[optB88-vdW//PBE0-D3(BJ)] gas-phase reaction Ti(N(CH3)2)4 → Ti(CH3NCH2)(N(CH3)2)2 + HN(CH3)2 (remark: the same calculation in ωB97M-V missed its lab check on main-group barriers; the saddle lies below the separated products): activation enthalpy at 298 K (one step) = 138.6 kJ/mol
[r²SCAN-D4//ωB97X-D3(BJ)] gas-phase reaction CH3C(O)OH + Si(O)(OSiH3)3 → CH2C(O)OH + Si(OH)(OSiH3)3, second reactant: a molecular model of a non-bridging oxygen, which is an Si-O radical; surface modeled: silica (remark: not checked against measurements): activation enthalpy at 298 K (from separated reactants, doublet path) = -35.8 kJ/mol
[PBE0-D3(BJ)] the gas-phase reaction Al(CH3CH(CH2)CH3)2(CH3) → AlH(CH3CH(CH2)CH3)(CH3) + CH3C(CH2)CH3 (remark: the same calculation in ωB97M-V missed its lab check on main-group barriers; the saddle lies below the separated products): activation enthalpy at 298 K (one step) = 97.9 kJ/mol, activation entropy at 298 K and 1 bar (one step) = -18 J/(mol K)
[ωB97M-V//PBE0-D3(BJ)] the gas-phase reaction SnH3(SiH3) → SnH2 + SiH4 (remark: not checked against measurements): activation enthalpy at 298 K (one step) = 143.0 kJ/mol, Gibbs energy of activation at 298 K and 1 bar (one step) = 142 kJ/mol, Gibbs energy of activation at 500 K and 1 bar (one step) = 142 kJ/mol, Gibbs energy of activation at 700 K and 1 bar (one step) = 143 kJ/mol